## Hf₄TiCrN₆ in Cmmm, #65
PET-OMat-S (machine-learned potential) results
bulk elastic modulus: 245 GPa

## MgCdZnS₂O in Cmc2₁, #36
SevenNet-l3i5 (machine-learned potential) results
bulk elastic modulus: 64 GPa

## Li₂AgCd in F4̄3m, #216
DFT-PBEsol results
bulk elastic modulus: 49 GPa

## BaSrHf₂O₆ in Cmmm, #65
DFT-PBE results
bulk elastic modulus: 154 GPa